Calculated properties

According to r²SCAN, interstitial O in ZrSi2 (Cmcm) has a defect relaxation volume (216-site supercell) of 13.3 Å3, a nearest defect atom–Si distance of 1.63 Å and a Bader charge of the O defect atom of -1.59 e.
At the HSE level, interstitial Ta in zincblende GeSi (F-43m) (atomically ordered alloy, minimum-energy site along the migration pathway) (remark: not checked against measurements) shows a defect relaxation volume in charge state +1 at EF = E_VBM of 11.4 Å3 and a relaxation volume of the defect with charge +1, electron chemical potential at the CBM of 8.6 Å3.
According to HSE, Co at the Hf position in monoclinic hafnium oxide (charge 0, spin 5/2, about C1 symmetry, nucleus: O with 3 Hf at 2.13 to 2.25 Å and 1 Co at 2.14 Å, 2.14 Å from the atom with the most spin) (remark: a lower, rearranged state exists) has a ¹⁷O A-tensor eigenvalue of smallest magnitude of -5.27 MHz, a ¹⁷O principal hyperfine coupling constant (middle by magnitude) of -6.75 MHz, a ¹⁷O A-tensor eigenvalue of largest magnitude of -13.5 MHz and a core correction A1c to the ¹⁷O Fermi-contact hyperfine coupling of 2.10 MHz.
According to RPBE//r2SCAN+rVV10, the reaction H* + H* → H2(g) (recombinative desorption) at neighbouring atoms of two dimers in one row (Si-H and Si-H) on otherwise clean 2×1 surface of fully strained Si0.75Ge0.25(001) on Si, in-plane strain −1.0% (in-plane supercell area 2.36 nm²) (remark: not checked against measurements; one random arrangement of the alloy) has a net reaction energy to the desorbed, separated products of 1.35 eV, an energy of reaction to the adsorbed products (desorption not included) of 1.39 eV and a desorption energy of the gaseous product of -0.03 eV.